compound  theory  remark  result
Al0.6875Ga0.3125As0.1875P0.8125/GaP on In0.0625Ga0.9375P(001)  HSE06 + spin-orbit coupling  -  electron barrier from the first layer into the second 0.334 eV; hole barrier from the first layer into the second -0.267 eV; calculated first layer's gap 2.082 eV; calculated second layer's gap 2.149 eV
InSe/W0.5Mo0.5S2 bilayer  r2SCAN+rVV10 with HSE06 band edges  -  electron barrier from the lower sheet into the upper -0.031 eV
crystalline W3Zr on an a-Al2O3 substrate  r2SCAN with HSE06 band edges  a learned potential made the glass; doubtful  hole barrier 4.546 eV
1L ZrSe3/ZrTe2 interface  r2SCAN+rVV10 with HSE06 band edges  this method failed a lab check: a barrier's change between two contacts, against spectra  electron barrier 0.45 eV; hole barrier 0.774 eV